Computed values

Within r2SCAN, Co2Si3 (space group P-3m1, No. 164) is found to have a density of 5.81 g/cm³, an energy above competing phases of 60 meV/atom, a cohesive energy of 5.06 eV/atom and a states at Fermi level of 0.32 per eV per atom.
The (10-11) surface of BiPd2Te (space group P-6m2, No. 187) was studied in RPBE, where its surface energy equals 0.4 J/m2.